Q: What does HSE06 on r2SCAN geometries give for an ordered alloy with Zn substituting for 1 of 8 Al atoms in aluminum nitride (AlN) (P63mc) (hexagonal wurtzite, P3m1-symmetric Al7ZnN8 cell with no net charge, stretched along [0001], free of lateral and shear stress) (remark: not checked against measurements; earlier instabilities weren't tested)?
A: The ideal tensile strength estimated at the r2SCAN peak strain is 40.2 GPa.